Simulation summary

1. Hf3Zr2S6Se4 (P3m1, #156), substitutional La on the Zr site (LaZr) (next to 6 S), 1 of 6 replaced: DFT-LDA calculated largest spacing between adjacent energy levels near the Fermi level 0.303 eV, calculated energy gap between occupied and unoccupied states 0.000 eV
2. ordered MoSe1.5Te0.5, substitutional I on the Se site (ISe) (site 2 of 3) in a sheet, 1 of 18 replaced: HSE06 hybrid DFT calculated largest spacing between adjacent energy levels near the Fermi level 1.522 eV, calculated energy gap between occupied and unoccupied states 0.000 eV
3. Cs2TeI4 (I4/mmm, #139): r2SCAN meta-GGA calculated largest spacing between adjacent energy levels near the Fermi level 1.777 eV, calculated energy gap between occupied and unoccupied states 1.777 eV
4. BaPbOsO6 (P312), neutral H interstitial, 27-atom cell: HSE06 hybrid DFT calculated largest spacing between adjacent energy levels near the Fermi level 0.923 eV, calculated energy gap between occupied and unoccupied states 0.000 eV
5. MgSc2GeO6 (R3, #146), substitutional Sb on the Ge site (SbGe), 14.3% Sb substitution: CAM-B3LYP (remark: doubtful) calculated largest spacing between adjacent energy levels near the Fermi level 4.436 eV
6. MoO3-II: HSE06 hybrid DFT calculated largest spacing between adjacent energy levels near the Fermi level 3.283 eV, calculated energy gap between occupied and unoccupied states 3.283 eV [experimental value: MoO3 (Pnma): optical gap = 3.05 eV]
7. K2NaCrF6 (Fm-3m), neutral K vacancy, 30-atom cell: RS-DDH calculated largest spacing between adjacent energy levels near the Fermi level 5.377 eV, calculated energy gap between occupied and unoccupied states 0.000 eV, total spin moment per cell 8 μ_B, highest spin moment of any atom 2.577 μ_B
8. ScIn3Al4N8 (C2, #5): r²SCANh calculated largest spacing between adjacent energy levels near the Fermi level 2.979 eV, calculated energy gap between occupied and unoccupied states 2.979 eV